Calculated properties

Calculations on tetragonal ZnInGaTe4 [I-4] with r2SCAN yield an ε_elec from r2SCAN of 9.03.

Calculations on hexagonal SrGa12O19 [P63mc] with r2SCAN yield an ε_elec from r2SCAN of 3.87.